DFT results

* Al2O3 on cation-terminated In0.5Ga0.5As(001), Al atom (bonded to 4 O at 1.75 to 1.80 Å; 2.0 Å from the defect's centre; 3.4 Å into the amorphous Al2O3 from the interface) at an O vacancy (charge +2; 1.7 Å into the amorphous Al2O3 from the interface) in a stack: HSE06 (remark: one small model of the interface; the alloy is an ordered stand-in) IAO-derived net atomic charge q(Al) in the ground state 1.33 e
* non-crystalline Al2O3 layer over a non-crystalline SiO2 underlayer, Al atom (bonded to 3 O at 1.67 to 1.78 Å and 1 F at 1.76 Å; bonded to the added F; 1.2 Å into the amorphous Al2O3 from the interface) at an O vacancy with added 2 F (charge 0; 1.8 Å into the amorphous Al2O3 from the interface) in a stack: HSE06 (remark: one small model of the interface; includes a wider rearrangement of the stack) IAO-derived net atomic charge q(Al) in the ground state 1.43 e
* non-crystalline HfO2 layer over a non-crystalline In3GaZn2O8 underlayer, added Al atom (bonded to 5 O at 1.77 to 2.06 Å; 2.1 Å into the amorphous HfO2 from the interface) at an O vacancy with 2 Al in place of 2 Hf beside it (charge 0; 1.1 Å into the amorphous HfO2 from the interface) in a stack: HSE06 (remark: one small model of the interface; includes a wider rearrangement of the stack; atoms move off their sites) IAO-derived net atomic charge q(Al) in the ground state 1.19 e